Calculated properties

a free-standing (110) film of 8 cation layers cut from monoclinic (P21/c) Hf0.5Zr0.5O2, Hf and Zr in alternate planes, with 3 NH3 taken up on each face per 38 Å² cell | one-shot HSE06 on r²SCAN+rVV10 orbitals and geometries (remark: not checked against measurements) | surface energy γ (mean of both faces, relative to the crystal and free NH3 at 0 K) 0.34 J m-2 | E_form from bulk monoclinic P21/c and free molecular NH3 at 0 K 102.1 meV per cation | parent-crystal ΔE vs. bulk monoclinic (P21/c) 0.1 meV per cation | adsorption energy per NH3 relative to the bare film (negative if favorable) -0.875 eV